First-principles data

r2SCAN+U gives SrLaMnTiO6 in P1 a net magnetic moment of 0.00 μB per atom.
r2SCAN+rVV10 shifted to the HSE06 gap gives C₁₉H₁₈N₂O in No. 9 a refractive index at long wavelengths of 1.87, an electronic permittivity of 3.50, a refractive index at 589 nm of 1.97, a birefringence at long wavelengths of 0.343, a birefringence at 589 nm of 0.415 and a Abbe number of 9.7.